Task: estimate the hybrid DFT (HSE06) result for Zr2NbN (space group P63/mmc).
Answer: volume per atom 16.7 Å^3/atom

Task: estimate the DFT (r2SCAN) result for Ag2SnH6 (space group P-3m1).
Answer: volume per atom 13.6 Å^3/atom

Task: estimate the DFT-PBEsol result for KCdSbCl₆ (space group P312) ((0001) plane strained biaxially by -2%).
Answer: volume per atom 30.3 Å^3/atom

Q: What does MACE-MPA-0 (machine-learned potential) give for MgY₃O (space group Pm3̄m)?
A: The volume per atom is 22.8 Å^3/atom.